First-principles data

formula; space group; method; computed optical absorption onset relative to E_g [eV]; threshold energy for direct absorption of 10 per micrometer [eV]; α_direct at λ = 589 nm [per μm]; photovoltaic efficiency limit of a 0.5 μm film from direct optical transitions [%]
monoclinic C₁₁H₁₅N₅O₆; P2₁; r2SCAN+rVV10 shifted to the HSE06 gap; 0.00; 2.86; 0.00; 5.3
K2Sc2SnSe6; C2/m; r2SCAN+rVV10 shifted to the HSE06 gap; 0.39; 2.16; 9.1; 19.6